DFT results

When Sr2MgGa4Sn3 in P-4m2 is calculated with r²SCAN, the wavelength of the dip in R(λ) is 490 nm and the reflectivity at the dip is 58 %. When Be4H7Cl in Pmn2_1 is calculated with r²SCAN, the H 1s PDOS per atom integrated over occupied states is 1.1, the H 1s-band center vs. VBM (occupied states) is -2.22 eV, the Cl 3p PDOS per atom integrated over occupied states is 5.3 and the Cl 3p-band center vs. VBM (occupied states) is -1.64 eV. We ran r²SCAN on Hf2Pt3Au in P4mm and found that its interband contribution to ε2 at 3 eV is 15 and its interband contribution to ε2 at 5 eV is 17. When Hf2PtZn in P4/mmm is calculated with r²SCAN, the Re εr at 633 nm wavelength is -3.5 and the Im(ε) at 633 nm is 22. When Sc3Rh2Al in P4/mmm is calculated with r²SCAN, the mean atomic volume is 17 Å^3/atom. When Sc5Ti3N8 in R-3m is calculated with r²SCAN, the unscreened free-carrier plasma energy ħω_p is 5.24 eV, the smallest principal value of unscreened ħω_p is 5.11 eV, the lowest plasmon frequency is 1.78 eV, the energy width of the transparent range above the plasmon is 0.00 eV, the total solar absorptance of an opaque surface is 50 % and the visible light transmittance of a 10 nm film is 73 %. When Zr6RhS2 in Pnnm is calculated with r²SCAN, the Drude plasma frequency is 2.48 eV, the vF,rms is 2.55 ×10⁵ m/s, the resistivity–mean free path product (ρλ) is 23.2 ×10⁻¹⁶ Ω m², the ωp,min is 1.22 eV, the plasma frequency along the direction where it is highest is 3.86 eV and the figure of merit ρλ along the optimal transport axis is 10.7 ×10⁻¹⁶ Ω m². We ran r²SCAN on Fe2Pt in Fd-3m and found that its average Bader charge of Fe is 0.37 e and its average Bader charge of Pt is -0.74 e. When Er2CI2 in P-3m1 is calculated with r2SCAN+rVV10 shifted to the HSE06 gap, the real part of the refractive index at 589 nm with the electric field perpendicular to c is 2.70 and the refractive index along the c axis at 589 nm is 2.83. When TbCuPb in P6_3mc is calculated with r²SCAN, the average Bader charge of Tb is 1.51 e, the average Bader charge of Cu is -0.52 e and the average Bader charge of Pb is -0.99 e. When Cs2TlCa2Cl7 in I4/mmm is calculated with HSE06, the computed electronic band gap is 5.8 eV. When Y2Pd2In in P4/mbm is calculated with r²SCAN, the Re εr at 633 nm wavelength is -2.3 and the Im(ε) at 633 nm is 14.